Simulation summary

Within r2SCAN, interstitial hafnium (Hfᵢ) diffusion in ZnTe (charge state +1, unpaired electrons: 3) (remark: The search reached its limit of time before it had tried every likely hop, so a lower path is likelier than usual; If the spin changes on the way, to 1 unpaired electrons, the barrier in r2SCAN could be as low as 0.99 eV) is found to have a migration energy (E_m) for three-dimensional transport of 1.61 eV.
Au migration by the interstitial mechanism in La2O3 (hexagonal, charge -1) was studied in RPA+ on HSE06's orbitals (remark: In r2SCAN a form with the displaced host atom further from the guest, or the host further rearranged, lies up to 0.2 eV below the lowest compact form; this method missed its lab check), where its activation energy for migration in the (0 0 1) plane equals 0.96 eV.
Within r2SCAN, migration of the Mn_Zr–V_Zr pair in rock-salt ZrN (remark: The lowest form has the vacancy as far from the guest as the definition allows, so they may repel, and be kept together only by the definition) is found to have a migration energy (E_m) for three-dimensional transport of 3.54 eV and a max. E_TS over solute jumps of 1.33 eV.
Interstitial aluminum (Alᵢ) diffusion in polar orthorhombic HfO₂ (charge state +1) was studied in r2SCAN (remark: this method missed its lab check), where its migration energy along the [0 0 1] direction equals 2.13 eV.
Within r2SCAN, Zr migration by the interstitial mechanism in GeO2 in P3121 (α-quartz, charge +4) is found to have a migration energy along [0 0 1] of 1.06 eV and an upper bound on the 3D migration barrier of 1.49 eV.
Within r2SCAN on a learned potential's paths, calcium vacancy diffusion in monoclinic CaGe₂O₅ (ion charge: 2, path: the easiest) is found to have a migration energy barrier of 3.26 eV.
Migration of the C_O–V_O pair in bixbyite In₂O₃ (charge state 0) was studied in r2SCAN (remark: r2SCAN's barrier changed by -0.36 eV from the smaller supercell to the larger, so it may not be converged in the cell's size; this method missed its lab check), where its E_m (at least along [1 1 1]) equals 1.94 eV.
Interstitial platinum (Ptᵢ) diffusion in zinc-blende BN (charge state 0) was studied in HSE06, where its migration energy (E_m) for three-dimensional transport equals 4.15 eV.
Within r2SCAN, interstitial zirconium (Zrᵢ) diffusion in θ-Al₂O₃ (charge state +4) (remark: r2SCAN's barrier changed by +0.51 eV from the smaller supercell to the larger, so it may not be converged in the cell's size; In r2SCAN a form with the displaced host atom further from the guest, or the host further rearranged, lies up to 0.3 eV below the lowest compact form) is found to have a migration energy along [0 1 0] of 1.82 eV, a diffusion barrier in the (1 0 0) plane (upper limit) of 2.85 eV and an upper bound on the 3D migration barrier of 3.04 eV.
Interstitial sulfur (Sᵢ) diffusion in 3C-SiC (charge state +2) was studied in HSE06, where its migration energy (E_m) for three-dimensional transport equals 2.48 eV.
Within CCSD(T) embedded in RPA+, interstitial iron (Feᵢ) diffusion in orthorhombic Si₂N₂O (charge state +2, unpaired electrons: 4) (remark: The program warned of embedding_open_shell_cut; this method missed its lab check) is found to have a migration energy along the [0 0 1] direction of 0.76 eV.
Ca migration by the vacancy mechanism in CaWO4 in I41/a (charge: 2, path: the easiest) was studied in r2SCAN on a learned potential's paths, where its migration energy barrier equals 1.94 eV.
Within r2SCAN on a learned potential's paths, indium vacancy diffusion in CuAu-ordered In₀.₅Ga₀.₅P (ion charge: 3, path: the easiest) is found to have a migration energy barrier of 1.64 eV.
Al migration by the vacancy mechanism in ZnO (wurtzite, on Zn's site, paired with a vacancy of Zn, charge -1) was studied in RPA+ on HSE06's orbitals (remark: this method missed its lab check), where its activation energy for migration in the (0 0 1) plane equals 1.85 eV.
Interstitial hydrogen (Hᵢ) diffusion in GaAs (charge state -1) was studied in RPA+ on HSE06's orbitals, where its migration energy barrier for 3D percolation equals 0.99 eV.
Na migration by the interstitial mechanism in MoS2 (bulk 2H, charge +1) was studied in HSE06 (remark: r2SCAN's barrier changed by -0.16 eV from the smaller supercell to the larger, so it may not be converged in the cell's size; this method missed its lab check), where its activation energy for migration in the (0 0 1) plane equals 1.07 eV.